Calculated properties

formula & symmetry & case & observed & theory & remark & result \\
\hline
bixbyite In2O3 & Ia-3 & Rh on In's site, on the 8a site with 6 O neighbours at a mean 2.18 Å & - & DD-RSH-CAM & less sure for a partly filled d or f shell; the carriers may be the host's own; a charge may not be stable; the host's gap may be too wide & E(4+/+) - E_VBM 1.04 eV; E_CBM - E(4+/+) 2.64 eV \\
silicon (Si) & - & substitutional Sc impurity, net spin 1 μB at charge 0 and 0 μB at charge -1 & - & DD-r²SCAN & - & E(0/−) - E_VBM 0.36 eV; E_CBM - E(0/−) 0.79 eV \\
alpha-Ga2O3 & R-3c & Pd on Ga's site & - & HSE06 & less sure for a partly filled d or f shell; the host's gap may be too narrow & E(+/0) - E_VBM 2.72 eV; E_CBM - E(+/0) 1.92 eV; E(0/−) - E_VBM 3.20 eV; E_CBM - E(0/−) 1.44 eV \\
gallium phosphide (GaP) & - & Ru dopant on a Ga site, net spin 2 μB at charge -1 and 3 μB at charge -2 & - & DD-r²SCAN & the spin is unsure & E(−/2−) - E_VBM 1.86 eV; E_CBM - E(−/2−) 0.50 eV \\
α-silicon nitride & - & Li dopant on a Si site, on the 6c site with 4 N neighbours at a mean 1.74 Å & - & r²SCAN with HSE06 band edges & a charge may not be stable; the carriers may be the host's own; the host's gap may be too narrow & E(3+/2+) - E_VBM 0.09 eV; E_CBM - E(3+/2+) 6.04 eV \\
As substitutional at the Se site of freestanding single-layer 1T-PtSe2 & - & - & - & HSE06 & such values missed their lab check & E(0/−) - E_VBM 0.97 eV; E_CBM - E(0/−) 1.01 eV; ε(0/-1) vs. vacuum -5.16 eV \\
InAl7N8 & Cm & interstitial Ta, an ordered alloy & - & DD-RSH-CAM & a lower state may be missing; spin-orbit coupling matters here, and is left out; less sure for a partly filled d or f shell; this method missed its lab check & E(4+/3+) - E_VBM 2.20 eV; E_CBM - E(4+/3+) 3.03 eV; E(3+/2+) - E_VBM 3.14 eV; E_CBM - E(3+/2+) 2.09 eV; E(0/−) - E_VBM 5.08 eV; E_CBM - E(0/−) 0.15 eV \\
hafnon (hafnium silicate) & - & As dopant on a Si site & - & G0W0@r²SCAN + r²SCAN relaxation energies & the host's gap may be too narrow; not converged with the cell's size; not checked against measurements & E(+/−) - E_VBM 4.87 eV \\
zinc-blende Si0.5Ge0.5 & - & Ga dopant on a Si site complexed with a Si vacancy, an ordered alloy, net spin 1 μB at charge 0 and 0 μB at charge -1 & - & HSE06 & the same atoms are lower as another defect; the spin is unsure; may be a broken-symmetry spin state & E(0/−) - E_VBM 0.28 eV; E_CBM - E(0/−) 0.82 eV \\
W_Se in free-standing monolayer 2H-WSe2 under 2% biaxial tensile strain & - & - & - & rev-vdW-DF2 & such values missed their lab check & E(2+/+) - E_VBM -0.42 eV; E_CBM - E(2+/+) 1.78 eV; ε(+2/+1) vs. vacuum -5.82 eV; E(+/0) - E_VBM 0.34 eV; E_CBM - E(+/0) 1.03 eV; ε(+1/0) vs. vacuum -5.06 eV \\
baddeleyite-type hafnia & - & P dopant on an O site, on the O site with 3 Hf neighbours at a mean 2.08 Å, net spin 0 μB at charge +1 and 1 μB at charge 0 & - & HISS & it has rearranged away from the named sites; one charge is never the lowest (negative U); this method missed its lab check & E(+/0) - E_VBM 4.33 eV; E_CBM - E(+/0) 2.25 eV \\
P replacing one Se atom in isolated 1L puckered SnSe & - & - & - & r²SCAN+rVV10 + SOC & a shallow level, mostly set by the cell's size; depends on the cell's size; such values missed their lab check & E(0/−) - E_VBM 0.27 eV; E_CBM - E(0/−) 1.03 eV; ε(0/-1) vs. vacuum -4.37 eV \\
wurtzite beryllium oxide & - & H dopant on an O site & - & r²SCAN with HSE06 band edges & the carriers may be the host's own; the host's gap may be too narrow; this method missed its lab check & E(+/−) - E_VBM 7.22 eV; E_CBM - E(+/−) 2.35 eV \\
interstitial Mo in amorphous TiO2 & - & mean over cells' lowest sites & - & PBEsol on r²SCAN geometries & not checked against measurements; a learned potential made the glass & E(6+/5+) - E_VBM 1.92 eV \\
YAl3N4 & Cm & Mo on Y's site, an ordered alloy & - & G0W0@r²SCAN + r²SCAN relaxation energies & less sure for a partly filled d or f shell; an unsure finite-size correction; the host's gap may be too narrow; not converged with the cell's size; not checked against measurements & E(3+/2+) - E_VBM 1.09 eV \\
IGZO (InGaZnO4) & #10 & Li dopant on a Zn site complexed with a Si dopant on a Ga site, with its cations ordered, in its lowest form at each charge & - & DD-r²SCAN & not checked against measurements & E(+/0) - E_VBM 1.03 eV; linear pressure coefficient of ε(+1/0) − E_VBM -22 meV/GPa; pressure coefficient of the energy separation from the (+1/0) level up to the CBM 45 meV/GPa \\
an adatom of Hf on free-standing monolayer 1T-HfSe2 & - & - & - & r²SCAN+rVV10 + SOC & such values missed their lab check & E(0/−) - E_VBM 0.75 eV; E_CBM - E(0/−) 0.03 eV; ε(0/-1) vs. vacuum -4.96 eV \\
2H-molybdenum disulphide & - & Br dopant on a S site & - & DD-RSH-CAM & this method missed its lab check & E(+/0) - E_VBM 0.86 eV; E_CBM - E(+/0) 0.60 eV \\
Sb on S's site in free-standing monolayer 1T-HfS2 & - & - & - & r²SCAN+rVV10 & such values missed their lab check & E(0/−) - E_VBM 1.13 eV; E_CBM - E(0/−) 0.50 eV; ε(0/-1) vs. vacuum -5.58 eV \\
C substitutional at the Se site of freestanding single-layer 1T-SnSe2 & - & - & - & r²SCAN+rVV10 & depends on the cell's size; the same atoms are lower as another defect; such values missed their lab check & E(0/−) - E_VBM 1.17 eV; E_CBM - E(0/−) -0.07 eV; ε(0/-1) vs. vacuum -5.16 eV \\
interstitial Ir in amorphous Si3N4 & - & mean over cells' lowest sites & - & r2SCAN & not checked against measurements; a learned potential made the glass; the guest binds to a flaw of the glass in some cells; charge or spin leaves the guest in some cells; an electronic state is unsure; inside a band & E(3+/2+) - E_VBM -0.03 eV \\
wurtzite cadmium selenide & - & N in an interstitial position & - & r²SCAN+rVV10 with HSE06 band edges & a lower state may be missing; spin-orbit coupling matters here, and is left out; a charge may not be stable & E(0/−) - E_VBM 1.47 eV; E_CBM - E(0/−) 0.11 eV \\
indium arsenide (InAs) & - & Cd dopant on an In site & InAs (F-43m): defect level above the valence band = 11 meV (for Cd, acceptor) & HSE06 + a hydrogenic model with r²SCAN's band mass & spin-orbit coupling matters here, and is left out; this method missed its lab check & E(0/−) - E_VBM 0.02 eV; E_CBM - E(0/−) 0.40 eV \\
4H-SiC & P63mc & As on Si's site next to F on C's site, in its lowest form at each charge & - & r2SCAN & not checked against measurements & E(2+/+) - E_VBM 1.52 eV; linear pressure coefficient of ε(+2/+1) − E_VBM 9 meV/GPa; pressure coefficient of the energy separation from the (+2/+1) level up to the CBM -6 meV/GPa \\
an extra Mo atom in amorphous HfSiO4 & - & mean over cells' lowest sites & - & r²SCAN+rVV10 on r²SCAN geometries & not checked against measurements; a learned potential made the glass & E(4+/3+) - E_VBM 0.93 eV; E(3+/2+) - E_VBM 2.13 eV; E(2+/+) - E_VBM 3.04 eV \\
ferroelectric lithium tantalate & #161 & P dopant on a Li site & - & DD-RSH-CAM & - & E(4+/2+) - E_VBM 4.46 eV; E_CBM - E(4+/2+) 2.16 eV \\
zircon (ZrSiO4) & - & Gd dopant on a Si site & - & DD-RSH-CAM & this method missed its lab check; 4f levels left out & E(2+/+) - E_VBM 2.29 eV; E_CBM - E(2+/+) 5.68 eV \\
interstitial O in amorphous Ga-Zn oxide (Ga:Zn = 1:5) & - & mean over sites & - & HSE06 & a learned potential made the glass; not checked against measurements, and a related check on crystals missed & E(0/2−) - E_VBM 1.39 eV \\
disilicon dinitride oxide (Si2N2O) & #36 & F dopant on an O site complexed with a Si vacancy, in its lowest form at each charge & - & r2SCAN & not checked against measurements & E(−/2−) - E_VBM 2.18 eV; linear pressure coefficient of ε(-1/-2) − E_VBM 29 meV/GPa; pressure coefficient of the energy separation from the (-1/-2) level up to the CBM 38 meV/GPa \\
F-for-N substitution in a suspended h-BN monolayer & - & - & - & r²SCAN+rVV10 & such values missed their lab check & E(2+/+) - E_VBM -0.60 eV; ε(+2/+1) vs. vacuum -6.64 eV; E(+/0) - E_VBM -0.37 eV; ε(+1/0) vs. vacuum -6.41 eV; E(0/−) - E_VBM 4.84 eV; ε(0/-1) vs. vacuum -1.20 eV \\
monoclinic zirconium dioxide & - & Re dopant on a Zr site, net spin 2 μB at charge -1 and 1 μB at charge -2, in a metastable form at charge -2 & - & r2SCAN & one charge is never the lowest (negative U); one charge would lose its carrier to a band; this method missed its lab check & E(−/2−) - E_VBM 4.23 eV; E_CBM - E(−/2−) -0.08 eV \\
sapphire (aluminum oxide) & - & Zr dopant on an Al site, in its lowest form at each charge & - & r2SCAN & not checked against measurements & E(0/−) - E_VBM 6.55 eV; linear pressure coefficient of ε(0/-1) − E_VBM 16 meV/GPa; pressure coefficient of the energy separation from the (0/-1) level up to the CBM 34 meV/GPa \\